{"compound": "rhombohedral Au₂SnTe₂", "space_group": "R-3m, No. 166", "method": "r2SCAN+rVV10", "exfoliation energy [meV/Å²]": 25.9, "exfoliation energy [meV/atom]": 94, "layer work function [eV]": 4.65, "layer thickness between outermost nuclei [Å]": 4.63, "layer strain when freed [%]": -0.5}
{"compound": "monoclinic HfO₂", "system": "W-S pair (W_{Hf}–S_{O})", "method": "PBE0", "remark": "S_O–W_Hf(+6) may not be converged; the host may rearrange around S_O–W_Hf(+6); a level of S_O–W_Hf may be missing", "transition level above valence band (+6/+4) [eV]": 1.51}
{"compound": "beta-Si₃N₄", "system": "O-Si pair (Oᵢ–Si_{N})", "method": "HSE06", "remark": "Si_N–O_i(+3) can rearrange into a lower defect; the host may rearrange around Si_N–O_i(+3); Si_N–O_i can rearrange into a lower defect", "metastable transition level above valence band (+3/+2) [eV]": 1.24, "metastable transition level below conduction band (+3/+2) [eV]": 4.53}
{"compound": "calcium ferrite-type SrSc₂O₄", "system": "Sr-site Dy", "method": "r2SCAN with HSE06 band edges", "remark": "further charges may be stable", "unpaired electrons outside 4f shells (charge +1)": 0.00, "unpaired electrons outside 4f shells (charge 0)": 1}
{"compound": "(110)-oriented monoclinic RbFeP₂O₇ surface", "space_group": "P2₁/c, No. 14", "system": "terminated by O over half a plane of Rb₂O₂ and Rb, from the bulk band edges", "method": "r2SCAN+U", "ionization energy [eV]": 6.94}
{"compound": "zinc-blende ZnTe", "system": "interstitial Br diffusion, q = -1", "method": "HSE06", "remark": "this method missed its lab check", "migration barrier (in all three dimensions) [eV]": 0.88}
{"compound": "(112)-oriented tetragonal CaNiIn₅ surface", "space_group": "P4/mmm, No. 123", "system": "terminated by 2 In over CaNiIn", "method": "r2SCAN", "surface energy [J/m2]": 0.65}
{"compound": "Co8Pd", "space_group": "I4/mmm", "system": "(110) surface, ending in 3 Co over 3 Co", "method": "r2SCAN", "work function [eV]": 4.32}
{"compound": "ScTeSe4", "space_group": "C2/m", "method": "r2SCAN+rVV10", "exfoliation energy [meV/Å²]": 20.1, "exfoliation energy [meV/atom]": 86, "layer states at Fermi level [per eV per atom]": 0.60, "layer work function [eV]": 6.15, "layer thickness between outermost nuclei [Å]": 3.23}
{"compound": "(10-10)-oriented hexagonal TmNi₂Al₃ surface", "space_group": "P6/mmm, No. 191", "system": "terminated by half a plane of Al over Ni", "method": "r2SCAN", "tensile surface stress averaged over directions [N/m]": 1.4}
{"compound": "tetragonal Cu₂AlBS₄", "space_group": "I-4, No. 82", "system": "Cu-site Ni, growth environment most conducive to this defect, lattice site 2c (0, 0.5, 0.25)", "method": "r2SCAN with HSE06 band edges", "formation energy with Fermi level at valence band top (charge +1) [eV]": -0.24, "formation energy with Fermi level at valence band top (charge 0) [eV]": 0.45, "formation energy with Fermi level at valence band top (charge -1) [eV]": 2.63}
{"compound": "(010)-oriented orthorhombic CoNb₂O₆ surface", "space_group": "Pbcn, No. 60", "system": "terminated by 6 O over Co", "method": "r2SCAN+U", "surface energy [J/m2]": 0.98}
{"compound": "λ-PrBO₃", "system": "Pr-site Mg, under the most favorable growth conditions for the defect", "method": "r2SCAN with HSE06 band edges", "formation energy with Fermi level at valence band top (charge +1) [eV]": 2.45, "formation energy with Fermi level at valence band top (charge 0) [eV]": 3.24, "formation energy with Fermi level at valence band top (charge -1) [eV]": 4.20}
{"compound": "CaZr2TeO8", "space_group": "Cmmm", "system": "interstitial H, in the growth that favours it most", "method": "r2SCAN with HSE06 band edges", "remark": "further charges may be stable", "formation energy with Fermi level at valence band top (charge +1) [eV]": -1.93, "formation energy with Fermi level at valence band top (charge -1) [eV]": 4.34}
{"compound": "K2NiF4-type Ca₂SiO₄", "space_group": "I4/mmm, No. 139", "system": "O-site N, Wyckoff site 4c, atomic coordinates 0, 0.5, 0", "method": "HSE06", "transition level above valence band (+1/0) [eV]": 1.02, "transition level below conduction band (+1/0) [eV]": 5.11, "transition level above valence band (0/-1) [eV]": 2.18, "transition level below conduction band (0/-1) [eV]": 3.94}
{"compound": "TmSb", "space_group": "Fm-3m", "system": "(111) surface, ending in half a plane of Sb over Tm", "method": "r2SCAN+rVV10", "work function [eV]": 5.16}
{"compound": "monoclinic PdSe₂Cl₂", "space_group": "C2/m, No. 12", "method": "r2SCAN+rVV10", "calculated band gap [eV]": 0.31}
{"compound": "orthorhombic Sb₂O₃", "space_group": "Pccn, No. 56", "system": "O vacancy defect, growth environment most conducive to this defect, lattice site 4c (0.25, 0.25, 0.52)", "method": "r2SCAN with HSE06 band edges", "remark": "further charges may be stable", "formation energy with Fermi level at valence band top (charge +2) [eV]": -2.83, "formation energy with Fermi level at valence band top (charge 0) [eV]": 1.24}
{"compound": "(10-14)-oriented rhombohedral Zr₂CO surface", "space_group": "R-3m, No. 166", "system": "terminated by Zr₂CO over Zr₂CO", "method": "r2SCAN", "work function [eV]": 2.15}
{"compound": "monoclinic La₃SbO₃", "space_group": "C2/m, No. 12", "system": "native O interstitial, under the most favorable growth conditions for the defect", "method": "r2SCAN with HSE06 band edges", "remark": "further charges may be stable", "formation energy with Fermi level at valence band top (charge 0) [eV]": 0.64, "formation energy with Fermi level at valence band top (charge -1) [eV]": 0.65, "formation energy with Fermi level at valence band top (charge -2) [eV]": 0.68}
{"compound": "(110)-oriented orthorhombic SrNi₂Fe(PO₄)₃ surface", "space_group": "Imma, No. 74", "system": "terminated by half a plane of Fe over O", "method": "r2SCAN+U", "moment within spheres of topmost atoms (Fe) [μB]": 3.25, "moment within spheres of topmost atoms (Ni) [μB]": 1.69}
{"compound": "monoclinic NiP₄O₁₁", "space_group": "P2₁/c, No. 14", "system": "neutral P vacancy defect, Wyckoff position 4e at (0.33, 0.63, 0.04), P-rich limit", "method": "r2SCAN+U", "unrelaxed formation energy [eV]": 14.86, "change of net moment [μB]": -3}
{"compound": "trigonal LiCaYBr₆", "space_group": "P-31c, No. 163", "system": "Ca-site La, under the most favorable growth conditions for the defect", "method": "r2SCAN+rVV10 with HSE06 band edges", "remark": "further charges may be stable", "formation energy with Fermi level in mid gap [eV]": -0.65}
{"compound": "theta-Al₂O₃", "system": "vacancy-Ga pair (v_{Al}–Ga_{Al})", "method": "PBE0", "remark": "Ga_Al–v_Al(-3) may not be converged; v_Al(-3) may not be converged", "binding energy (positive if they attract) (Ga_Al(0) + v_Al(-3) → Ga_Al–v_Al(-3)) [eV]": 0.13}
{"compound": "tetragonal AgHg₂AlS₄", "space_group": "I-42m, No. 121", "system": "Hg-site Nd, under the most favorable growth conditions for the defect", "method": "r2SCAN with HSE06 band edges", "formation energy with Fermi level at valence band top (charge +1) [eV]": -0.17, "formation energy with Fermi level at valence band top (charge 0) [eV]": 1.38}
{"compound": "(10-11)-oriented rhombohedral Zn₂P₂Se₆ surface", "space_group": "R-3, No. 148", "system": "terminated by Se over Zn", "method": "r2SCAN+rVV10", "surface energy [J/m2]": 0.32}
{"compound": "wolframite-type InNbO₄", "system": "O-site F, at (x, y, z) = (0.24, 0.12, 0.6), Wyckoff 4g", "method": "HSE06", "remark": "further charges may be stable", "transition level above valence band (+1/0) [eV]": 4.06, "transition level below conduction band (+1/0) [eV]": 0.81}
{"compound": "monoclinic InAl₂As₃", "space_group": "Cc, No. 9", "method": "r2SCAN+rVV10", "nearest neighbours (Al–As) [Å]": 2.44, "nearest neighbours (In–As) [Å]": 2.61}
{"compound": "hexagonal CaAgP", "space_group": "P-62m, No. 189", "system": "native Ag interstitial, under the most favorable growth conditions for the defect", "method": "r2SCAN with HSE06 band edges", "formation energy with Fermi level at valence band top (charge +1) [eV]": 3.29, "formation energy with Fermi level at valence band top (charge 0) [eV]": 3.44}
{"compound": "Ba2GeS4", "space_group": "Pnma", "system": "Al on Ge's site", "method": "r2SCAN+rVV10 with HSE06 band edges", "remark": "The perfect crystal gains by a distortion that a defect or a carrier set off in another calculation, so it is probably unstable at 0 K, and these numbers are for the undistorted form", "transition level above valence band (0/-1) [eV]": 0.93, "transition level below conduction band (0/-1) [eV]": 2.44}
{"compound": "rhombohedral Ba₃Lu₄O₉", "space_group": "R32, No. 155", "system": "O-site F, 18f position, fractional coordinates 0.01, 0.46, 0.44, synthesis conditions most favouring the defect", "method": "r2SCAN with HSE06 band edges", "remark": "further charges may be stable; The perfect crystal gains by a distortion that a defect or a carrier set off in another calculation, so it is probably unstable at 0 K, and these numbers are for the undistorted form", "formation energy with Fermi level at valence band top (charge +1) [eV]": -3.04}
{"compound": "(001)-oriented orthorhombic NaAlF₄ surface", "space_group": "Cmcm, No. 63", "system": "terminated by half a plane of F over NaAlF, from the bulk band edges", "method": "r2SCAN", "ionization energy [eV]": 9.80}